DFT-PBEsol run on GaSn (P-6m2, no. 187) finished: average DOS within approximately ±0.2 eV of the Fermi level = 0.490 states/eV per atom